Calculated properties

formula  symmetry  case  functional  result  measured
MoO3 (molybdenum(VI) oxide)  P213  -  r2SCAN meta-GGA  volumetric mass density 4.66 g/cm3; ΔE vs. competing phases 70 meV atom⁻¹; E_coh per atom 5.54 eV atom⁻¹  MoO3 (rhombic, Pnma): density 4.7 g/cm³, cohesive energy 5.5367 eV per atom (0 K)
Ti4GeC2O  R-3m  -  r2SCAN meta-GGA  volumetric mass density 5.41 g/cm3; ΔE vs. competing phases 44 meV atom⁻¹; E_coh per atom 6.47 eV atom⁻¹; density of states at the Fermi level 0.47 per eV per atom  -
Zr2CuZn2Al  C2/m  -  r2SCAN meta-GGA  volumetric mass density 6.81 g/cm3; ΔE vs. competing phases 15 meV atom⁻¹; E_coh per atom 4.04 eV atom⁻¹; density of states at the Fermi level 0.50 per eV per atom  -
rock-salt scandium monoxide  -  -  r2SCAN meta-GGA  volumetric mass density 4.61 g/cm3; E_coh per atom 6.55 eV atom⁻¹; density of states at the Fermi level 0.453 per eV per atom  -
Li11Ti5O16  P-1  -  r2SCAN meta-GGA  volumetric mass density 3.35 g/cm3  -
La3As2Se  Immm  -  r2SCAN meta-GGA  volumetric mass density 6.10 g/cm3; ΔE vs. competing phases -5 meV atom⁻¹; E_coh per atom 5.38 eV atom⁻¹; density of states at the Fermi level 0.31 per eV per atom  -
CsK7Si8  P4122  -  r2SCAN+rVV10  volumetric mass density 2.17 g/cm3; ΔE vs. competing phases 18 meV atom⁻¹; E_coh per atom 3.00 eV atom⁻¹  -
Pb2InTe2Br  P21/m  -  r2SCAN+rVV10  volumetric mass density 7.21 g/cm3; ΔE vs. competing phases 48 meV atom⁻¹; E_coh per atom 3.09 eV atom⁻¹  -
PdAlIrSiTe2  P21/c  -  r2SCAN+rVV10  volumetric mass density 8.45 g/cm3; E_coh per atom 4.75 eV atom⁻¹  -
Ba2CaMoO6  I4/m  -  r2SCAN meta-GGA  volumetric mass density 5.70 g/cm3; ΔE vs. competing phases -49 meV atom⁻¹; E_coh per atom 5.82 eV atom⁻¹  -
Zr6Pd16In7  Fm-3m  -  r2SCAN meta-GGA  volumetric mass density 9.67 g/cm3; ΔE vs. competing phases 136 meV atom⁻¹; E_coh per atom 4.63 eV atom⁻¹; density of states at the Fermi level 0.56 per eV per atom  -
Rb2ZnSiSe4  I-42m  -  r2SCAN+rVV10  volumetric mass density 4.43 g/cm3; ΔE vs. competing phases 24 meV atom⁻¹; E_coh per atom 3.40 eV atom⁻¹  -
willemite-II silicon nitride  -  -  r2SCAN meta-GGA  volumetric mass density 3.49 g/cm3; ΔE vs. competing phases 100 meV atom⁻¹; E_coh per atom 5.91 eV atom⁻¹  Si3N4 (P63/m): density 3.25 g/cm³ (ceramic, 298 K, hot-pressed commercial grade, NC 132); Si3N4 (α, P31c): cohesive energy 3993.2 kJ/mol
Ba3Zr2S7  P21/m  -  r2SCAN+rVV10  volumetric mass density 4.30 g/cm3; ΔE vs. competing phases 11 meV atom⁻¹; E_coh per atom 5.55 eV atom⁻¹  -
TlNbO3 (thallium niobate)  R3m  -  r2SCAN meta-GGA  volumetric mass density 8.27 g/cm3; ΔE vs. competing phases 63 meV atom⁻¹; E_coh per atom 5.65 eV atom⁻¹  -
LuBiSc2(BO3)4  P1  -  r2SCAN meta-GGA  volumetric mass density 5.20 g/cm3; ΔE vs. competing phases 14 meV atom⁻¹; E_coh per atom 6.63 eV atom⁻¹  -
Be4Zn2As2Te3  I-4m2  -  r2SCAN meta-GGA  volumetric mass density 5.19 g/cm3; ΔE vs. competing phases 71 meV atom⁻¹; E_coh per atom 3.09 eV atom⁻¹  -
TiNbTe4  C2/m  no spin  r2SCAN+D4  volumetric mass density 6.55 g/cm3; density of states at the Fermi level 0.378 per eV per atom  -
Sr7Ti6Nb2O24  R32  -  HSE06 hybrid DFT  volumetric mass density 5.11 g/cm3; ΔE vs. competing phases 23 meV atom⁻¹  -
RbGaTe2  C2/c  -  r2SCAN+rVV10  volumetric mass density 4.62 g/cm3; ΔE vs. competing phases -59 meV atom⁻¹; E_coh per atom 3.07 eV atom⁻¹  -
La2Sc2Si2B  I4/mmm  -  r2SCAN meta-GGA  volumetric mass density 4.34 g/cm3; ΔE vs. competing phases 142 meV atom⁻¹; E_coh per atom 5.12 eV atom⁻¹; density of states at the Fermi level 0.45 per eV per atom  -
CsScC6Te2  P21/m  -  r2SCAN+rVV10  volumetric mass density 3.60 g/cm3; ΔE vs. competing phases 71 meV atom⁻¹; E_coh per atom 6.15 eV atom⁻¹; density of states at the Fermi level 0.09 per eV per atom  -
Ca2MnPtSi2O10  P2/c  -  r2SCAN meta-GGA  volumetric mass density 5.04 g/cm3; ΔE vs. competing phases 32 meV atom⁻¹; E_coh per atom 5.69 eV atom⁻¹  -
In12Ga11Si2P23  P3m1  -  r2SCANh  volumetric mass density 4.40 g/cm3  -